Calculated properties

* Mo1 P2 (C2/m, monoclinic), (1 0 0) surface plane, 11.2 Å film: DFT (PBE) WF 4.64 eV
* As1 Cd1 P1 Sn1 (Cc, monoclinic): DFT (r2SCAN) electron effective mass 0.03 mₑ